alpha-BiLi, (110) top surface, current in that plane and perpendicular to [001], single crystal with fully diffuse surfaces
functional: r2SCAN + a Boltzmann size-effect model
remark: not checked against measurements; its bulk resistivity comes from a calculation that missed its lab check
film resistivity ρ at t = 5 nm, T = 295 K: 24.8 uOhm cm
film resistivity ρ at t = 10 nm, T = 295 K: 17.1 uOhm cm
film resistivity ρ at t = 20 nm, T = 295 K: 13.1 uOhm cm

3C-SiC (F-43m), B on C's site next to B on Si's site, in its lowest form at each charge
functional: HSE06
remark: not checked against measurements
change in charged-state formation energy at E_F = VBM, q = +1, hydrostatic ΔV/V = -1.5%: -17 meV
change in charged-state formation energy at E_F = VBM, q = +1, hydrostatic ΔV/V = +1.5%: 9 meV
formation energy relative to the unstrained crystal at -2% biaxial strain in the (001) plane, most stable orientation, defect charge +1, Fermi energy at the valence band edge: -94 meV
E_form(ε = +1%) − E_form(ε = 0), uniaxial σ ∥ [110], q = +1, E_F = E_V, lowest-energy orientation: 10 meV

thermal ALD of CoAl on Al/Co-terminated CoAl(110) from Co(iPr-dad)2, then Al(N(CH3)2)3, then H2, doses: 10 Pa for 2 s then 100 Pa for 10 s then 100 Pa for 10 s, with 5 s purges, iPr-dad: 1,4-diisopropyl-1,4-diazabutadiene
functional: a mean-field microkinetic model on r2SCAN+rVV10//rev-vdW-DF2 (worse than guessing on published processes)
remark: this model missed its lab check; the model has no sink for the precursor's carbon, so any that stays limits growth; the slab's lower magnetic state isn't used; no growth of CoAl, with solid AlN favoured; that may be false, as this functional puts deposition too far uphill
net growth per cycle (GPC) of Al at 100 °C: 0.00 atoms/nm²
net growth per cycle (GPC) of Co at 100 °C: 0.00 atoms/nm²

gaseous VCp, name: (cyclopentadienyl)vanadium
functional: PBE0-D3(BJ)//ωB97X-D3(BJ)
remark: the triplet is spin-contaminated, so the true gap may differ much
triplet–quintet electronic energy gap, E(triplet) − E(quintet): 0.44 eV

MnP-type NiSi (Pnma), Zr on Ni's site
functional: PBEsol
remark: not checked against measurements
algebraically smallest eigenvalue of P_ij, the elastic dipole tensor (positive if the crystal expands): 15.0 eV
P_2, elastic dipole tensor eigenvalue with P_1 ≤ P_2 ≤ P_3 (positive for expansion): 17.6 eV
elastic dipole tensor, max. principal value (> 0 for expansion): 19.9 eV

NaSi₆ (Cmcm, no. 63), r2SCAN structure, axes a < b < c
functional: HSE06 + Boltzmann transport with a constant mean free path
remark: not checked against measurements
three-axis average of the transverse orbital MR at a field-mean free path product of 100 T nm: 0.84 %
three-axis average of the transverse orbital MR at a field-mean free path product of 1000 T nm: 38 %
orbital contribution to the longitudinal magnetoresistance at Bλ = 100 T nm, averaged over x, y and z: 0.46 %
orbital contribution to the longitudinal magnetoresistance at Bλ = 1000 T nm, averaged over x, y and z: 21 %

In₀.₅Ga₀.₅As (110) surface, no adsorbates, etch step *AsH2 + *AsH → *As + AsH3(g) (AsH3 forming from AsH2 and a neighbouring AsH; once the site has reacted with 3 HF), 1.46 nm² cell
functional: rev-vdW-DF2//r2SCAN+rVV10
remark: not checked against measurements; other bonds change too; the alloy is an ordered stand-in; the initial surface may have a lower form
energy change of the step to separated products, at the best site found: 0.95 eV

methylated amorphous SiO2 (a model of SiOCH), with 2.8 Si-CH3 and 1.4 OH per nm², reaction O-[C3H9Si]* + Hf(NMe2)4 → O-Hf(NMe2)3* + [C3H9Si]NMe2 (Hf(NMe2)4 = tetrakis(dimethylamido)hafnium) at a full inhibitor layer of (dimethylamino)trimethylsilane (bound by SiMe3(NMe2) + H* → SiC3H9* + C2H7N; 0.7 per nm²), 1.45 nm² cell, gas at 10 Pa
functional: transition-state theory on r2SCAN+rVV10
remark: not checked against measurements; an unconfirmed saddle; one patch of a glass that a learned potential made; the slab may have a lower form; with estimated vibrations
log10 of the net turnover frequency in s⁻¹ at 150 °C, neglecting competing reactions: -13.0
log10 of the net turnover frequency in s⁻¹ at 250 °C, neglecting competing reactions: -11.5
log10 of the net turnover frequency in s⁻¹ at 350 °C, neglecting competing reactions: -10.5

corundum (aluminum oxide), Ta interstitial (Taᵢ)
functional: r2SCAN with HSE06 band edges
remark: a lower state may be missing; spin-orbit coupling matters here, and is left out; less sure for a partly filled d or f shell; a charge may not be stable; the host's gap may be too narrow
(-2/-3) CTL above the VBM: 8.10 eV
(-2/-3) CTL below the CBM: 0.01 eV

gas-phase dissociation C2F5CH=CH2⁺ → CF3CFCHCH2 + F⁺, parent molecule: 3,3,4,4,4-pentafluoro-1-butene
functional: ωB97M-V//ωB97X-D3(BJ)
remark: not checked against measurements
energy of dissociation at 0 K: 11.04 eV

Si–O bond cleavage in Si(OSiH₃)(OH)F-OSiH₃ (a cluster model of SiO₂) by HF₂⁻ in aqueous solution, 3 further explicit waters, etchant at 1 mol/L, associative path
functional: DLPNO-CCSD(T)/CBS//B3LYP-D4 plus ωB97M-V/SMD solvation
remark: this method missed its lab check
ΔG‡ at 25 °C (maximum rise in G from the reactants or any prior minimum): 49.3 kJ/mol
decadic logarithm of the Eyring–Polanyi rate per bond in s⁻¹ at 25 °C with etchant at 1 mol dm⁻³: 4.1

neutral Be atom interacting with a neutral Cr atom in vacuum, lowest electronic state found, classical scattering by the repulsive part of the potential, Be striking Cr at rest, by laboratory energy
functional: scalar-relativistic r2SCAN
remark: not checked against measurements
nuclear stopping cross section at 117 eV: 50.1 eV Å²
nuclear stopping cross section at 352 eV: 79.1 eV Å²
nuclear stopping cross section at 1173 eV: 108 eV Å²
nuclear stopping cross section at 3520 eV: 125 eV Å²